DFT results

FeCo2Rh [C2/m] by PBEsol -> min. NN distance for Rh 2.537 Å
GdRhGa [C2/m] by PBEsol -> min. NN distance for Rh 2.496 Å